crystal, symmetry, case, theory, remark, result
triclinic AuSbS2, "P-1, #2", -, r2SCAN+rVV10, -, ΔH_f -0.14 eV/atom
orthorhombic SrIrO4, "Pbcm, #57", -, r²SCAN, -, ΔH_f -1.62 eV/atom
tetragonal InAlP2, "I-42d, #122", interstitial Al, r2SCAN with HSE06 band edges, further charges may be stable, triple donor level (3+/2+) above E_v 1.06 eV; triple donor level (3+/2+) below E_c 1.30 eV; double donor level (2+/+) above E_v 1.50 eV; double donor level (2+/+) below E_c 0.85 eV; donor level (+/0) above E_v 2.31 eV; donor level (+/0) below E_c 0.04 eV
monoclinic Ga2VMoO6, "C2/c, #15", "(001)-oriented surface, terminated by 3 O over Ga, from the bulk band edges", r2SCAN+U, -, valence band maximum below the vacuum level 5.36 eV
hexagonal Ca2NI, "P6_3/mmc, #194", "(10-12)-oriented surface, terminated by half a layer of Ca over CaI", r²SCAN, -, Δz of surface Ca (positive away from the slab center) -0.35 Å
hexagonal gadolinium indate, "P6_3cm, #185", "neutral In vacancy, indium chemical potential at its upper limit", r²SCAN, -, defect formation energy 8.39 eV
jadeite (NaAlSi2O6), -, "(11-1)-oriented surface, terminated by NaO over SiO, from the bulk band edges", r²SCAN, -, valence band maximum below the vacuum level 7.59 eV
triclinic SrCo2(PO4)2, "P-1, #2", "(001)-oriented surface, terminated by Co over O", r2SCAN+U, -, depth of empty surface states below the conduction band minimum 0.40 eV; mean tensile surface stress (τ_11 + τ_22)/2 2.2 N/m
orthorhombic BaMgRhIn3, "Pmma, #51", "neutral Ba vacancy, barium chemical potential at its upper limit", r²SCAN, -, defect formation energy 2.94 eV
Ni3Sn-type Mn3Sn, -, dilute Ir solute, r²SCAN, it replaces Sn; with a chemical potential of -0.16 eV for the replaced atom, ΔH_sol (elemental solute reference) -1.13 eV
InGa3N4, Cm, "Dy on In's site, in equilibrium with the phases into which the crystal would decompose", r2SCAN with HSE06 band edges, -, formation energy in the 0 charge state with the Fermi level at the valence band maximum 1.19 eV
double perovskite Ca2NiWO6, -, "(010)-oriented surface, terminated by O over O, from the bulk band edges", r2SCAN+U, -, EA 3.43 eV
monoclinic CsDyMo2O8, "P2/c, #13", "(100)-oriented surface, terminated by half a layer of Cs over O, from the bulk band edges", HSE06, 4f levels left out, EA 0.96 eV
β-gallium oxide, "C2/m, #12", complex formed by Ca incorporated on the Ga sublattice and Mg incorporated on the Ga sublattice, PBE0, -, acceptor level (0/-) above E_v 1.42 eV; double acceptor level (-/2-) above E_v 1.54 eV
cubic Mg8Rh4B, "Fd-3m, #227", "neutral Mg vacancy, Wyckoff position 48f (0.42, 0.12, 0.12), in the Mg-rich limit", r²SCAN, -, formation energy without structural relaxation 2.23 eV; variation of the total magnetic moment 0.0 μ_B
monoclinic InAl7N8, "Cm, #8", "Al vacancy, lattice site 2a (0.09 0 0.67), host decomposition products as atomic reservoirs", r2SCAN with HSE06 band edges, -, formation energy in the +2 charge state with the Fermi level at the valence band maximum 4.97 eV; formation energy in the -2 charge state with the Fermi level at the valence band maximum 10.19 eV; formation energy in the -3 charge state with the Fermi level at the valence band maximum 13.06 eV
cubic ScCo, "Pm-3m, #221", "(100)-oriented surface, terminated by half a layer of Co over Sc", r²SCAN, -, WF 3.94 eV
triclinic zinc hexafluoroantimonate, "P-1, #2", "(011)-oriented surface, terminated by F over F and F, from the bulk band edges", r2SCAN+rVV10, -, EA 6.26 eV
tetragonal CdZnSi2P4, "I-4, #82", -, r²SCAN, -, computed electronic band gap 1.71 eV
cubic InAl3As4, "P-43m, #215", Mg incorporated on the Al sublattice, r2SCAN with HSE06 band edges, -, acceptor level (0/-) above E_v 0.12 eV; acceptor level (0/-) below E_c 2.05 eV
tetragonal Cd3BeS4, "I-42m, #121", "Cd vacancy, 2a site at (0, 0, 0)", HSE06, -, transition level (2+/-) above E_v 0.95 eV; transition level (2+/-) below E_c 1.75 eV; double acceptor level (-/2-) above E_v 1.00 eV; double acceptor level (-/2-) below E_c 1.71 eV
2H-molybdenum diselenide, "P6_3/mmc, #194", Se on the Mo site, HSE06, "further charges may be stable; The perfect crystal gains by a distortion that a defect or a carrier set off in another calculation, so it is probably unstable at 0 K, and these numbers are for the undistorted form", acceptor level (0/-) above E_v 0.76 eV; acceptor level (0/-) below E_c 0.72 eV
CdZn4Se5, R3m, "Cd on Zn's site, site 3a at 0 0 0.4, in the growth that favours it most", r2SCAN with HSE06 band edges, -, formation energy with the Fermi level at midgap 0.05 eV
alpha-copper(II) iodate, -, "(10-1)-oriented surface, terminated by O (out of IO) over O, I (out of IO) and IO, from the bulk band edges", HSE06, -, valence band maximum below the vacuum level 7.95 eV
Ni0.762Mg1.238Si, "Fm-3m, #225", random alloy, r²SCAN, "The cell didn't keep the structure that is given, since its atoms moved up to 2.8 Å from their sites and it was strained by 13%, so its values are those of a distorted form", ⟨Mg–Si⟩ bond length 3.01 Å; ⟨Ni–Si⟩ bond length 2.55 Å
TlSbP2S6, P21, "P vacancy, site 2a at 0.19 0.29 0.33, in the growth that favours it most", r2SCAN+rVV10 with HSE06 band edges, "further charges may be stable; From another starting structure this defect rearranged the whole cell, so a lower form exists, its energies are upper limits, and its levels may be wrong", formation energy with the Fermi level at midgap 0.99 eV
tetragonal Sr2NiScPO3, "P4/nmm, #129", "(110)-oriented surface, terminated by half a layer of NiO2 over Sr2ScPO", r²SCAN, -, surface energy γ 1.34 J/m^2
BaAl2Se4, Cccm, "(001) surface, ending in half a plane of Ba over Se, from the bulk band edges", HSE06, -, EA 0.72 eV
tetragonal Ca2Ge7O16, "P-4b2, #117", "Ge vacancy, crystallographic site 2d, (x, y, z) = (0, 0.5, 0.5)", r2SCAN with HSE06 band edges, further charges may be stable, transition level (2-/4-) above E_v 3.89 eV; transition level (2-/4-) below E_c 1.17 eV
tetragonal lanthanum arsenate, "I4_1/a, #88", "Tb incorporated on the La sublattice, at the chemical potential limit most favorable to the defect", r2SCAN with HSE06 band edges, further charges may be stable, formation energy in the 0 charge state with the Fermi level at the valence band maximum 0.33 eV
orthorhombic gallium dibromide, "Pnna, #52", "(001)-oriented surface, terminated by 2 Br over GaBr2, from the bulk band edges", r2SCAN+rVV10, -, EA 3.76 eV
orthorhombic cesium europium bromide, "Pnma, #62", "(010)-oriented surface, terminated by half a layer of CsBr over Br, from the bulk band edges", HSE06, -, EA 1.22 eV